| compound | symmetry | functional | remark | theoretical band gap [eV] |
|---|---|---|---|---|
| SmBiTe3 | R3m | HSE06 hybrid DFT | 4f levels left out | 1.42 |